Relaxed structures from a DFT study of the etch step (*Si)(*SiH)2Si• + XeF2(g) → (*Si)(*SiH)2SiF + XeF(g) (the dangling bond taking F from XeF2) on Si(110), with one H on each top Si atom

They can include metastable forms, forms that only their symmetry keeps from distorting, and reference structures, such as a clean host or a free molecule. Many lattices were held, and may come from another functional. Learned potentials proposed many of the starting structures, and made any amorphous part.

A slab (2 F, 23 H, 60 Si and 1 Xe atoms, net moment 1 μB), relaxed in r2SCAN+rVV10 with the first 24 atoms held:
86
Lattice="11.531 0 0 0 10.8715 0 0 0 27.5" pbc="T T F"
H 0 0.874 6
H 3.844 0.874 6
H 7.687 0.874 6
H 1.922 3.203 6
H 5.766 3.203 6
H 9.609 3.203 6
H 0 6.309 6
H 3.844 6.309 6
H 7.687 6.309 6
H 1.922 8.639 6
H 5.766 8.639 6
H 9.609 8.639 6
Si 0 0 7.214
Si 3.844 0 7.214
Si 7.687 0 7.214
Si 1.922 4.077 7.214
Si 5.766 4.077 7.214
Si 9.609 4.077 7.214
Si 0 5.436 7.214
Si 3.844 5.436 7.214
Si 7.687 5.436 7.214
Si 1.922 9.513 7.214
Si 5.766 9.513 7.214
Si 9.609 9.513 7.214
Si 0 1.362 9.125
Si 3.844 1.36 9.123
Si 7.687 1.36 9.124
Si 1.923 2.719 9.127
Si 5.765 2.716 9.12
Si 9.608 2.719 9.127
Si 0 6.796 9.125
Si 3.844 6.795 9.129
Si 7.686 6.795 9.128
Si 1.922 8.153 9.126
Si 5.765 8.154 9.129
Si 9.609 8.153 9.126
Si 0 0.003 11.041
Si 3.844 -0.001 11.038
Si 7.686 -0.001 11.038
Si 1.923 4.08 11.043
Si 5.765 4.077 11.037
Si 9.608 4.08 11.043
Si 0 5.436 11.041
Si 7.684 5.438 11.049
Si 1.921 9.515 11.04
Si 9.61 9.516 11.039
Si 3.846 5.438 11.051
Si 5.765 9.511 11.05
Si -0.001 1.361 12.96
Si 3.84 1.356 12.955
Si 7.691 1.357 12.955
Si 1.922 2.719 12.958
Si 5.765 2.708 12.956
Si 9.608 2.72 12.959
Si 0 6.796 12.956
Si 3.844 6.803 12.968
Si 7.687 6.805 12.964
Si 1.918 8.157 12.957
Si 5.765 8.167 12.984
Si 9.613 8.157 12.954
Si 5.766 4.139 14.79
Si 1.918 4.085 14.868
Si 9.609 4.087 14.869
Si 3.837 5.429 14.883
Si 7.692 5.435 14.879
Si 11.529 5.43 14.866
Si 1.918 9.52 14.865
Si 5.765 9.536 14.902
Si 9.613 9.518 14.864
Si 0 10.863 14.867
Si 3.835 10.866 14.865
Si 7.696 10.863 14.863
H 3.789 0.891 16.06
H 7.742 0.882 16.062
H 11.529 0.864 16.081
H 1.911 3.211 16.081
H 9.609 3.216 16.084
H -0.001 6.301 16.08
H 3.855 6.294 16.099
H 7.671 6.3 16.094
H 1.92 8.647 16.078
H 9.609 8.647 16.078
H 5.768 8.661 16.11
Xe 5.809 2.285 18.026
F 5.925 4.297 17.971
F 5.699 0.273 18.111

A slab (2 F, 23 H, 60 Si and 1 Xe atoms, net moment 1 μB), relaxed in r2SCAN+rVV10 with the first 24 atoms held:
86
Lattice="11.531 0 0 0 10.8715 0 0 0 27.5" pbc="T T F"
H 0 0.874 6
H 3.844 0.874 6
H 7.687 0.874 6
H 1.922 3.203 6
H 5.766 3.203 6
H 9.609 3.203 6
H 0 6.309 6
H 3.844 6.309 6
H 7.687 6.309 6
H 1.922 8.639 6
H 5.766 8.639 6
H 9.609 8.639 6
Si 0 0 7.214
Si 3.844 0 7.214
Si 7.687 0 7.214
Si 1.922 4.077 7.214
Si 5.766 4.077 7.214
Si 9.609 4.077 7.214
Si 0 5.436 7.214
Si 3.844 5.436 7.214
Si 7.687 5.436 7.214
Si 1.922 9.513 7.214
Si 5.766 9.513 7.214
Si 9.609 9.513 7.214
Si 0 1.362 9.124
Si 3.844 1.36 9.124
Si 7.687 1.36 9.124
Si 1.923 2.719 9.127
Si 5.765 2.717 9.119
Si 9.608 2.718 9.127
Si 0 6.795 9.126
Si 3.844 6.794 9.129
Si 7.686 6.794 9.129
Si 1.922 8.152 9.126
Si 5.765 8.153 9.129
Si 9.609 8.152 9.126
Si 0 0.004 11.041
Si 3.844 -0.001 11.039
Si 7.687 -0.001 11.039
Si 1.923 4.079 11.044
Si 5.765 4.075 11.036
Si 9.608 4.079 11.044
Si 0 5.434 11.042
Si 1.92 9.516 11.039
Si 5.766 9.511 11.05
Si 9.61 9.516 11.039
Si 3.846 5.436 11.05
Si 7.685 5.436 11.05
Si 0 1.362 12.961
Si 3.841 1.355 12.958
Si 7.69 1.355 12.958
Si 1.923 2.719 12.962
Si 5.765 2.709 12.956
Si 9.608 2.719 12.962
Si 0 6.795 12.957
Si 3.842 6.8 12.966
Si 7.688 6.8 12.966
Si 1.918 8.155 12.954
Si 5.765 8.161 12.98
Si 9.613 8.155 12.955
Si 5.766 4.146 14.786
Si 1.921 4.087 14.872
Si 9.612 4.086 14.872
Si 0.001 5.43 14.868
Si 3.837 5.435 14.885
Si 7.695 5.434 14.886
Si 1.916 9.516 14.865
Si 5.765 9.526 14.899
Si 9.614 9.517 14.866
Si 0 10.863 14.867
Si 3.836 10.856 14.864
Si 7.694 10.857 14.865
H 0 0.863 16.082
H 3.794 0.874 16.064
H 7.735 0.875 16.065
H 1.917 3.214 16.087
H 9.617 3.213 16.087
H 0 6.303 16.081
H 3.858 6.301 16.099
H 7.675 6.3 16.1
H 1.915 8.643 16.077
H 5.765 8.649 16.106
H 9.616 8.643 16.078
F 5.719 4.342 17.91
Xe 5.746 2.325 17.992
F 5.771 0.312 18.117

A slab (2 F, 23 H, 60 Si and 1 Xe atoms, net moment 1 μB), relaxed in r2SCAN+rVV10 with the first 24 atoms held:
86
Lattice="11.531 0 0 0 10.8715 0 0 0 27.5" pbc="T T F"
H 0 0.874 6
H 3.844 0.874 6
H 7.687 0.874 6
H 1.922 3.203 6
H 5.766 3.203 6
H 9.609 3.203 6
H 0 6.309 6
H 3.844 6.309 6
H 7.687 6.309 6
H 1.922 8.639 6
H 5.766 8.639 6
H 9.609 8.639 6
Si 0 0 7.214
Si 3.844 0 7.214
Si 7.687 0 7.214
Si 1.922 4.077 7.214
Si 5.766 4.077 7.214
Si 9.609 4.077 7.214
Si 0 5.436 7.214
Si 3.844 5.436 7.214
Si 7.687 5.436 7.214
Si 1.922 9.513 7.214
Si 5.766 9.513 7.214
Si 9.609 9.513 7.214
Si -0.001 1.357 9.129
Si 3.842 1.36 9.127
Si 7.689 1.361 9.126
Si 1.92 2.717 9.127
Si 5.766 2.716 9.121
Si 9.61 2.718 9.126
Si 0 6.792 9.127
Si 3.841 6.796 9.127
Si 7.69 6.795 9.129
Si 5.766 8.147 9.116
Si 1.919 8.153 9.126
Si 9.611 8.153 9.127
Si 7.692 0 11.043
Si 11.53 -0.001 11.049
Si 1.918 4.071 11.05
Si 5.766 4.083 11.033
Si 9.613 4.071 11.048
Si 0 5.435 11.047
Si 3.84 5.431 11.041
Si 7.691 5.433 11.046
Si 1.92 9.512 11.042
Si 5.767 9.526 11.022
Si 9.608 9.509 11.046
Si 3.84 10.87 11.044
Si 5.765 2.713 12.939
Si 5.767 8.107 12.864
Si 3.853 1.346 12.967
Si 7.68 1.348 12.966
Si 0.001 1.351 12.972
Si 1.926 2.708 12.967
Si 9.607 2.709 12.965
Si -0.001 6.801 12.961
Si 3.839 6.795 12.964
Si 7.689 6.786 12.979
Si 1.923 8.158 12.962
Si 9.604 8.154 12.969
Si 5.756 4.081 14.843
Si 1.916 4.086 14.871
Si 9.618 4.081 14.873
Si 0 5.432 14.864
Si 3.838 5.428 14.876
Si 7.687 5.413 14.895
Si 1.934 9.512 14.875
Si 9.6 9.515 14.88
Si 0.003 10.842 14.874
Si 3.778 0.089 14.955
Si 7.757 0.095 14.955
H 5.773 8.502 15.651
Si 5.769 9.989 15.758
H 3.467 1.097 16.016
H 8.066 1.108 16.012
H 0.008 0.842 16.087
F 5.723 3.08 16.119
H 1.908 3.23 16.094
H 9.646 3.214 16.086
H 0.004 6.306 16.076
H 3.848 6.304 16.087
H 7.677 6.289 16.105
H 1.926 8.632 16.082
H 9.605 8.638 16.089
F 5.769 10.295 17.343
Xe 7.701 3.457 18.937

A slab (2 F, 23 H, 60 Si and 1 Xe atoms, net moment 1 μB), relaxed in r2SCAN+rVV10 with the first 24 atoms held:
86
Lattice="11.531 0 0 0 10.8715 0 0 0 27.5" pbc="T T F"
H 0 0.874 6
H 3.844 0.874 6
H 7.687 0.874 6
H 1.922 3.203 6
H 5.766 3.203 6
H 9.609 3.203 6
H 0 6.309 6
H 3.844 6.309 6
H 7.687 6.309 6
H 1.922 8.639 6
H 5.766 8.639 6
H 9.609 8.639 6
Si 0 0 7.214
Si 3.844 0 7.214
Si 7.687 0 7.214
Si 1.922 4.077 7.214
Si 5.766 4.077 7.214
Si 9.609 4.077 7.214
Si 0 5.436 7.214
Si 3.844 5.436 7.214
Si 7.687 5.436 7.214
Si 1.922 9.513 7.214
Si 5.766 9.513 7.214
Si 9.609 9.513 7.214
Si 0 1.356 9.128
Si 3.842 1.359 9.128
Si 7.69 1.36 9.127
Si 1.921 2.717 9.127
Si 5.766 2.715 9.121
Si 9.611 2.718 9.126
Si 0 6.791 9.128
Si 3.841 6.795 9.128
Si 7.69 6.795 9.13
Si 5.766 8.148 9.117
Si 1.92 8.153 9.126
Si 9.612 8.153 9.127
Si 0 -0.001 11.048
Si 5.766 4.083 11.033
Si 9.614 4.069 11.047
Si 0 5.435 11.048
Si 3.839 5.43 11.041
Si 7.692 5.431 11.046
Si 1.921 9.511 11.043
Si 5.767 9.524 11.025
Si 9.61 9.508 11.047
Si 3.841 10.869 11.044
Si 7.692 10.869 11.043
Si 1.917 4.069 11.05
Si 5.765 2.711 12.939
Si 5.768 8.103 12.867
Si 0.002 1.35 12.972
Si 3.851 1.346 12.967
Si 7.681 1.349 12.963
Si 1.926 2.708 12.97
Si 9.608 2.708 12.964
Si 0 6.8 12.963
Si 3.841 6.793 12.964
Si 7.69 6.783 12.979
Si 1.925 8.155 12.961
Si 9.604 8.152 12.968
Si 5.756 4.08 14.842
Si 1.917 4.086 14.875
Si 9.619 4.078 14.872
Si -0.001 5.431 14.865
Si 3.839 5.427 14.876
Si 7.689 5.41 14.894
Si 1.937 9.51 14.875
Si 9.599 9.514 14.878
Si 0.004 10.838 14.873
Si 3.774 0.096 14.957
Si 7.762 0.102 14.955
H 5.77 8.528 15.698
Si 5.77 10.016 15.775
H 3.445 1.105 16.012
H 8.087 1.118 16.006
H 0.009 0.839 16.085
F 5.723 3.081 16.12
H 1.91 3.233 16.1
H 9.648 3.212 16.086
H 3.855 6.299 16.089
H 7.678 6.282 16.107
H 11.526 6.297 16.082
H 1.931 8.63 16.083
H 9.603 8.637 16.088
F 5.774 10.361 17.352
Xe 7.705 3.254 18.971

A slab (1 F, 23 H and 60 Si atoms, net moment 2 μB), relaxed in r2SCAN+rVV10 with the first 24 atoms held:
84
Lattice="11.531 0 0 0 10.8715 0 0 0 27.5" pbc="T T F"
H 0 0.874 6
H 3.844 0.874 6
H 7.687 0.874 6
H 1.922 3.203 6
H 5.766 3.203 6
H 9.609 3.203 6
H 0 6.309 6
H 3.844 6.309 6
H 7.687 6.309 6
H 1.922 8.639 6
H 5.766 8.639 6
H 9.609 8.639 6
Si 0 0 7.214
Si 3.844 0 7.214
Si 7.687 0 7.214
Si 1.922 4.077 7.214
Si 5.766 4.077 7.214
Si 9.609 4.077 7.214
Si 0 5.436 7.214
Si 3.844 5.436 7.214
Si 7.687 5.436 7.214
Si 1.922 9.513 7.214
Si 5.766 9.513 7.214
Si 9.609 9.513 7.214
Si -0.001 1.353 9.126
Si 3.841 1.361 9.13
Si 7.689 1.361 9.13
Si 1.916 2.714 9.125
Si 5.765 2.716 9.123
Si 9.615 2.714 9.125
Si -0.001 6.796 9.127
Si 3.841 6.798 9.128
Si 7.689 6.798 9.128
Si 1.92 8.156 9.129
Si 5.765 8.151 9.114
Si 9.61 8.156 9.128
Si 1.909 4.07 11.043
Si 5.764 4.092 11.029
Si 9.619 4.07 11.043
Si 3.829 5.427 11.037
Si 7.699 5.427 11.037
Si 1.922 9.515 11.048
Si 5.765 9.524 11.02
Si 9.607 9.515 11.048
Si -0.001 0.001 11.051
Si 3.842 0.001 11.051
Si 7.687 0 11.051
Si -0.001 5.445 11.052
Si 5.764 8.059 12.816
Si 5.764 2.73 12.94
Si 3.851 1.364 12.966
Si 7.677 1.363 12.966
Si 11.529 1.354 12.976
Si 1.92 2.719 12.968
Si 9.608 2.718 12.969
Si 3.835 6.781 12.957
Si 7.694 6.781 12.958
Si 11.53 6.823 12.967
Si 1.935 8.167 12.972
Si 9.594 8.167 12.972
Si 5.764 4.093 14.847
Si 1.91 4.098 14.873
Si 9.618 4.098 14.874
Si 3.839 5.43 14.881
Si 7.689 5.429 14.882
Si 11.529 5.449 14.863
Si 1.948 9.528 14.888
Si 9.581 9.527 14.887
Si 11.53 10.843 14.879
Si 3.744 0.177 15.002
Si 7.784 0.175 15.002
Si 5.764 10.201 15.81
H 5.76 8.71 15.857
H 3.308 1.229 15.969
H 8.22 1.228 15.969
H 11.529 0.846 16.091
F 5.764 3.101 16.134
H 1.883 3.247 16.099
H 9.646 3.245 16.099
H 3.854 6.314 16.086
H 7.674 6.313 16.087
H 11.529 6.311 16.085
H 1.945 8.649 16.096
H 9.586 8.649 16.096
